Simulation summary

When CrAl (space group Fd-3m) is calculated with WC, the largest spin moment on one atom is 1.358 μB.